DFT results

Formula	Symmetry	Functional	Remark	ω<sub>max</sub>(Γ) [cm-1]
cubic Ag<sub>2</sub>F<sub>7</sub>Mg<sub>2</sub>	#227	r2SCAN	has imaginary modes; without LO-TO splitting	521
ZnCoAl4O8	F-43m	r2SCAN+U	without LO-TO splitting	786
trigonal ordered Sr<sub>0.5</sub>Ca<sub>0.5</sub>AgAs	#164	r2SCAN	without LO-TO splitting	207
triclinic S<sub>5</sub>SbSe	#1	r2SCAN+rVV10	without LO-TO splitting	492